DFT results

PtBe (Pm3̄m) | time-dependent LDA | main EELS peak energy (TDDFT) 24.9 eV
VMoC₂ (P6₃/mmc) | time-dependent LDA | main EELS peak energy (TDDFT) 26.9 eV
2H-carborundum (P6₃mc) | time-dependent r²SCAN | main EELS peak energy (TDDFT) 22.6 eV
Sr₃SnN (Pm3̄m) | time-dependent LDA | main EELS peak energy (TDDFT) 12.3 eV
lithium chloride (LiCl) (P6₃/mmc) | time-dependent r²SCAN | main EELS peak energy (TDDFT) 20.5 eV
rock-salt ZrN (Fm-3m) | time-dependent LDA | main EELS peak energy (TDDFT) 21.8 eV
Li₂BeCl₄ (I4̄2m) | time-dependent LDA | main EELS peak energy (TDDFT) 20.0 eV
trilithium phosphide (Li₃P) (Fm3̄m) | time-dependent LDA | main EELS peak energy (TDDFT) 14.8 eV
Os₂HfGa (Fm3̄m) | time-dependent LDA | main EELS peak energy (TDDFT) 23.6 eV
K₄BeP₂ (R3̄m) | time-dependent r²SCAN | main EELS peak energy (TDDFT) 10.3 eV
Li₂ThCl₆ (P312) | time-dependent LDA | main EELS peak energy (TDDFT) 23.1 eV
Li2PoCl6 (P-31m) | time-dependent LDA | main EELS peak energy (TDDFT) 19.8 eV
Ac₃MgAlS₇ (P6₃) | time-dependent r²SCAN | main EELS peak energy (TDDFT) 24.1 eV
Cs₂LiAlCl₆ (Fm3̄m) | time-dependent LDA | main EELS peak energy (TDDFT) 21.8 eV
Li5S2Cl (P3m1) | time-dependent LDA | main EELS peak energy (TDDFT) 17.0 eV
NbRuPt4Si (P4/mmm) | time-dependent LDA | main EELS peak energy (TDDFT) 27.2 eV
Os₂AlSi (P2₁) | time-dependent LDA | main EELS peak energy (TDDFT) 23.9 eV
cubic perovskite caesium magnesium chloride | time-dependent LDA | main EELS peak energy (TDDFT) 21.7 eV
ScRu₂Al (P4/mmm) | time-dependent r²SCAN | main EELS peak energy (TDDFT) 22.2 eV
Rb₂AgCeCl₆ (Fm3̄m) | time-dependent LDA | main EELS peak energy (TDDFT) 24.8 eV
orthorhombic platinum monosilicide | time-dependent r²SCAN | main EELS peak energy (TDDFT) 22.7 eV
Cs2RbAlCl6 (Fm-3m) | time-dependent LDA | main EELS peak energy (TDDFT) 22.0 eV
MnRu (Pm3̄m) | time-dependent r²SCAN | main EELS peak energy (TDDFT) 27.4 eV
elpasolite caesium sodium bismuth chloride | time-dependent LDA | main EELS peak energy (TDDFT) 20.0 eV